First-principles data

## LiCuMnCl₄ (space group Imma)
r2SCAN+U shifted to the HSE06 gap results
n∞: 1.83
ion-clamped dielectric constant: 3.35
index of refraction n for 589 nm light: 1.87
long-wavelength birefringence: 0.011
birefringence Δn at 589 nm: 0.015
Abbe number Vd: 33

## Li₂TlCoO₄ (space group I4̄2m)
r2SCAN+U shifted to the HSE06 gap results
n∞: 2.14
ion-clamped dielectric constant: 4.60
index of refraction n for 589 nm light: 2.31
long-wavelength birefringence: 0.101
birefringence Δn at 589 nm: 0.114
photon energy hν at the 1 per micron onset of direct absorption: 2.48 eV